Simulation summary

hexagonal KNbSe₂ (P6₃/mmc) by r2SCAN -> bulk modulus K 64 GPa